| Formula | Symmetry | Theory | Lattice constant a [Å] | Lattice constant c [Å] |
|---|---|---|---|---|
| MgZnSSe | P3m1 | DFT-PBEsol | 4.002 | 6.499 |